r²SCAN+rVV10 + spin-orbit coupling predicts that Na adatom on free-standing monolayer h-BN (remark: the conduction band edge is a weakly bound state; such values missed their lab check) has a charge-state transition level (0/+1) under the CBM of 2.91 eV.
r²SCAN+rVV10 with HSE06 band edges gives the Mn interstitial (Mn(i)) in 2H-molybdenum disulfide (No. 194) (remark: a lower state may be missing) a q_max (stable charge states) of 2 e.
HSE06 (relaxed in HSE06) predicts that one F atom replacing one O atom in amorphous In-Ga oxide (In:Ga atomic ratio 1:5) (O position with first-shell Ga at 1.87, 1.89 Å and In at 2.13 Å in the undefected host, E_F at the CB minimum, (1/2)F2 and (1/2)O2 as energy references) (remark: a learned potential made the glass; not checked against measurements; one site in one model) has an E_f (q = +1) of -0.22 eV and an E_f (q = -1) of 0.66 eV.
ωB97X-D3(BJ) predicts that the transition state of the gas-phase reaction WCl5 + cyclo[OSiH2OSiH2] → W(OSiH2OSiH2Cl)Cl4 (doublet path; second reactant: a molecular model of a siloxane ring of two Si; surface modeled: silica) has a magnitude of the imaginary vibrational frequency of 162 cm⁻¹, a sum of Hirshfeld atomic charges Σq over the fragment from reactant 1 of -0.04 e and a N_α − N_β on the first reactant fragment of 0.99.
r²SCAN with half a core hole predicts that an O atom (neighbours Zn at 1.85 Å (which has 3 O), Zn at 1.97 Å (5 O), In at 2.09 Å (5 O); 2.97 Å from the defect) at an O vacancy (charge +2; the missing O was bonded to 2 In, 1 Ga and 1 Zn; nearest metals Zn at 2.5 Å, In at 2.5 Å, Ga at 2.7 Å, In at 2.8 Å and Zn at 3.1 Å) in amorphous InGaZnO4 (a-InGaZnO4) (remark: such values missed their lab check; a learned potential made the glass) has an O K-edge absorption onset shift relative to the same atom without the defect of -0.07 eV and an O K-edge NEXAFS centroid shift referenced to the same atom without the defect of 0.02 eV.
RPBE//rev-vdW-DF2 gives the reaction CHC* → CH* + C* on Si-terminated ZrSi2(021) (axes c < a < b) an activation energy from the adsorbed reactant of 1.21 eV.
HSE06 on r²SCAN geometries predicts that a Ga atom (bonded to 4 O; 3.37 Å from the defect) at an O vacancy holding one H (charge +1; as H on metal; the missing O was bonded to 1 In, 1 Ga and 1 Zn; nearest metals Ga at 2.0 Å, Zn at 2.3 Å, In at 2.7 Å, Zn at 3.3 Å and Zn at 3.5 Å) in amorphous In-Ga-Zn oxide (In:Ga:Zn = 1:3:6) (remark: such values missed their lab check; a learned potential made the glass; includes a lasting rearrangement of the glass) has a ⁷¹Ga quadrupole coupling constant (C_Q) of 10.6 MHz.
r²SCAN on HSE06 geometries gives Ge on Si's site next to interstitial C in diamond cubic Si (Fd-3m) (charge -1, spin 1/2, about Cs symmetry, nucleus: Ge with 4 Si at 2.41 to 2.47 Å, part of the defect, 3.97 Å from the atom with the most spin) a spin density integrated over the atom's Voronoi cell of 0.002 electrons.
rev-vdW-DF2 gives AlH2F adsorbed on Al/Co-terminated CoAl(110) (remark: this method missed its lab check) an adsorption energy E_ads (negative = bound) of -3.45 eV and an energy of formation from Al(s), HF(g) and H2(g) of -3.89 eV.
harmonic transition-state theory on RPBE//rev-vdW-DF2 predicts that the reaction CH2C(O)CHCO* + O* → CHC(O)CHCO* + OH* on Co(0001) has a log10 k_fwd (s⁻¹ per site, unit coverages) at 200 °C of -1.4, a log10 k_fwd (s⁻¹ per site, unit coverages) at 300 °C of 1.2, a log10 k_fwd (s⁻¹ per site, unit coverages) at 400 °C of 2.9 and a log10 of the site-normalized backward rate constant in s⁻¹ at unit coverages, 300 °C of 6.5.
B2GP-PLYP-D3(BJ)//ωB97X-D3(BJ) gives the reaction SiF3Cl(g) → SiF3(g) + Cl(g) (remark: not checked against measurements) a bond dissociation energy (BDE) at 0 K of 4.94 eV.
optB88-vdW//r²SCAN+rVV10 predicts that HfCl4 adsorbed on a full inhibitor layer of pyridine (bound by pyridine → C5H4N* + ½ H2; 4.5 per nm²) on clean TiN (100) facet (1.78 nm² surface unit cell) (remark: not checked against measurements) has an adsorption energy for molecular (undissociated) adsorption, negative if favourable of -0.52 eV.